Computed values

PbTi₈Si₃N₄ (R3̄m, rhombohedral) by BEEF-vdW (remark: doubtful: it includes the strain energy of another functional's geometry) => E_mix (ref. Ti₂PbN and Ti₂SiN, both R3̄m) 39.35 meV per atom